WNb3C4 (P-6m2)
functional: r2SCAN+D3(BJ)-ATM
electronic DOS in a window of about ±0.2 eV centered on the Fermi energy: 0.685 states/eV per atom